DFT results

When a surface Ag atom (bonded to 9 Ag, and to Mo of the adsorbate; 0.1 Å below the adsorbate-free surface's top heavy atom) beside the adsorbed product of the step MoO2Cl2 → MoO2Cl* + Cl* on clean Ag(111) surface (surface coverage 0.87 nm⁻²) is calculated with PBEsol ΔSCF on r²SCAN+rVV10 geometries (remark: its lab check passed, but had no case like this; the product may have lower forms), the core-level Ag 3d5/2 binding energy (from the Fermi level, calibrated to one measured line) is 368.37 eV and the core-level Ag 3d5/2 binding-energy shift (relative to the substrate's own line) is 0.05 eV.